DFT (PBE) predicts that B2SiTi3 (space group P6_3/mmc) has a density of 4.066 g/cm³, a mean distance to the nearest neighbour of 2.298 Å, a lattice constant a of 3.147 Å, a lattice constant c of 18.41 Å and a mean distance from the B site to its 6 nearest neighbours of 2.234 Å.